DFT results

the aqueous oxidation of the Ge-Ge bond of Ge(SiH3)2(OH)-GeH3 (a cluster model of SiGe) by HO2⁻, 3 further explicit waters, etchant at 1 mol/L, one-step oxidation by PBE0-D3(BJ)/SMD//B3LYP-D4 (remark: this method missed its lab check; the change with temperature is unreliable; ωB97M-V's barriers for Ge and SiGe are far above those from measured etch rates) → log10 of the Eyring rate per bond in s⁻¹ (80 °C, 1 mol/L of etchant) 1.3
the aqueous cleavage of the Si-H bond of Si(GeH3)2(OH)-H (a cluster model of SiGe) by HF, 3 further explicit waters, etchant at 1 mol/L, associative path by LC-ωPBE-D3(BJ)/SMD//B3LYP-D4 (remark: this method missed its lab check; the change with temperature is unreliable) → log10 of the Eyring rate per bond in s⁻¹ (80 °C, 1 mol/L of etchant) 0.8